r2SCAN+rVV10 gives Fm-3m Co2FeSi(110) on F-43m SiGe(110) (remark: this method failed a lab check: work of separation) a work of separation W_sep of 3.03 J/m².
r2SCAN+rVV10 gives BaSnO3(100) covered by Cs2O(0001), coincidence cell 2 a work of separation W_sep of 0.638 J/m², a minimum distance across the interface d_min of 3.14 angstrom and an interface dipole of -2.41 eV.
r2SCAN+rVV10 predicts that F-43m AlSb(110) on Fm-3m CdF2(110) has a work of separation W_sep of 1.19 J/m², a minimum distance across the interface d_min of 1.73 angstrom and an interface dipole of 1.31 eV.
r2SCAN+rVV10 predicts that P63/mmc Zr(0001) on Pnma ZrPtGe(100), fit 3 has a work of separation W_sep of 3.75 J/m², a minimum distance across the interface d_min of 2.60 angstrom and a work function difference (film minus the substrate) of -0.599 eV.
r2SCAN+rVV10 predicts that Fe2B(001) covered by cubic TaN(100) has a work of separation W_sep of 3.86 J/m², a minimum distance across the interface d_min of 1.51 angstrom and a work function difference (film minus the substrate) of -2.64 eV.
r2SCAN+rVV10 gives Pnma Co2Si(101) on Fm-3m YSb(100) a work of separation W_sep of 2.37 J/m², a minimum distance across the interface d_min of 2.50 angstrom and a work function difference (film minus the substrate) of 0.773 eV.
r2SCAN+rVV10 gives Bi2Te2Se(0001) covered by TiN(100) (remark: this method failed a lab check: work of separation) a work of separation W_sep of 0.576 J/m².
r2SCAN+rVV10 gives Sn(100) on a NaCl(001) substrate (remark: this method failed a lab check: a work of adhesion's change between two substrates) a work of separation W_sep of 0.260 J/m², a work of adhesion (capped at twice the metal surface energy) of 0.256 J/m² and a contact angle of 125 °.
r2SCAN+rVV10 predicts that LaS(100) covered by NdSb(100) has a work of separation W_sep of 0.903 J/m², a minimum distance across the interface d_min of 3.21 angstrom and a work function difference (film minus the substrate) of 2.00 eV.
r2SCAN+rVV10 predicts that P42/nmc ZrO2(001) on P21/c TaON(100) has a work of separation W_sep of 3.09 J/m², a minimum distance across the interface d_min of 2.03 angstrom and an interface dipole of -0.714 eV.
r2SCAN+rVV10 gives rhombohedral MoS2(0001) covered by CuPN2(110) a work of separation W_sep of 0.470 J/m², a minimum distance across the interface d_min of 2.21 angstrom and an interface dipole of 0.426 eV.
r2SCAN+rVV10 predicts that I4/mmm Mn2Au(001) on Pnma P2O5(100) (remark: this method failed a lab check: work of separation) has a work of separation W_sep of 0.267 J/m².
r2SCAN+rVV10 predicts that P212121 BaSiO3(001) on P63/mmc MoTe2(0001) has a work of separation W_sep of 0.307 J/m², a minimum distance across the interface d_min of 3.20 angstrom and an interface dipole of -0.337 eV.
r2SCAN+rVV10 predicts that P63/mmc GaSe(0001) on Fm-3m CeO2(111) has a work of separation W_sep of 0.456 J/m², a minimum distance across the interface d_min of 3.36 angstrom and an interface dipole of -0.406 eV.
r2SCAN+rVV10 predicts that BaMg2Sb2(0001) covered by Ta2N(0001) (remark: this method failed a lab check: work of separation) has a work of separation W_sep of 2.11 J/m².
r2SCAN+rVV10 gives AlNbO4(001) covered by hexagonal GaN(10-10) a work of separation W_sep of 1.24 J/m², a minimum distance across the interface d_min of 1.96 angstrom and an interface dipole of 0.509 eV.
r2SCAN+rVV10 gives ScGe(111) covered by In(001) a work of separation W_sep of 1.22 J/m², a minimum distance across the interface d_min of 2.76 angstrom and a work function difference (film minus the substrate) of -0.110 eV.
r2SCAN+rVV10 gives P6222 NbGe2(0001) on P63/mmc WSe2(0001) (remark: this method failed a lab check: work of separation) a work of separation W_sep of 0.525 J/m².
r2SCAN+rVV10 predicts that P-43m Cu3NbSe4(110) on Fm-3m ThO2(110) has a work of separation W_sep of 0.918 J/m², a minimum distance across the interface d_min of 1.88 angstrom and an interface dipole of 1.34 eV.
r2SCAN+rVV10 predicts that Fm-3m Co2FeAl(110) on Fd-3m La2Hf2O7(110) (remark: this method failed a lab check: work of separation) has a work of separation W_sep of 0.901 J/m².
r2SCAN+rVV10 gives Sr2Si(001) covered by hexagonal GaN(10-10), coincidence cell 2 a work of separation W_sep of 1.47 J/m², a minimum distance across the interface d_min of 2.39 angstrom and an interface dipole of 1.63 eV.
r2SCAN+rVV10 gives F-43m YNiSb(110) on I-42d CuGaSe2(110) a work of separation W_sep of 1.32 J/m², a minimum distance across the interface d_min of 2.27 angstrom and an interface dipole of -1.21 eV.
r2SCAN+rVV10 predicts that BaWO4(001) covered by orthorhombic BaTiO3(100) has a work of separation W_sep of 1.17 J/m², a minimum distance across the interface d_min of 2.17 angstrom and an interface dipole of 0.764 eV.
r2SCAN+rVV10 gives Pbcm PbO(100) on F-43m BP(110) a work of separation W_sep of 0.306 J/m², a minimum distance across the interface d_min of 3.40 angstrom and an interface dipole of -0.475 eV.
r2SCAN+rVV10 predicts that YAlO3(100) covered by NaI(110) has a work of separation W_sep of 0.567 J/m², a minimum distance across the interface d_min of 2.27 angstrom and an interface dipole of -0.251 eV.
r2SCAN+rVV10 predicts that Cu3Au(111) on a polar orthorhombic hafnia-structured HfO2(210) substrate (remark: this method failed a lab check: a work of adhesion's change between two substrates) has a work of separation W_sep of 1.11 J/m², a work of adhesion (capped at twice the metal surface energy) of 1.11 J/m² and a contact angle of 108 °.
r2SCAN+rVV10 predicts that ZnAl2O4(110) covered by ZrTe(10-10) (remark: this method failed a lab check: work of separation) has a work of separation W_sep of 0.736 J/m².
r2SCAN+rVV10 gives SrAgP(10-10) covered by FeRh(100) (remark: this method failed a lab check: work of separation) a work of separation W_sep of 1.94 J/m².
r2SCAN+rVV10 predicts that MnTiO3(0001) covered by PtCoO2(0001) (remark: this method failed a lab check: work of separation) has a work of separation W_sep of 2.96 J/m².
r2SCAN+rVV10 predicts that trigonal SiO2(01-11) covered by Bi(01-12) (remark: this method failed a lab check: work of separation) has a work of separation W_sep of 0.268 J/m².
r2SCAN+rVV10 predicts that Im-3m Nb(110) on Pm-3m HoMg(110) has a work of separation W_sep of 2.91 J/m², a minimum distance across the interface d_min of 3.02 angstrom and a work function difference (film minus the substrate) of 0.977 eV.
r2SCAN+rVV10 gives Tl(0001) on a Nb-terminated Nb2AlC(0001) substrate a work of separation W_sep of 2.44 J/m², a work of adhesion (capped at twice the metal surface energy) of 0.938 J/m², a contact angle of 0 ° and an interfacial distance of 2.51 angstrom.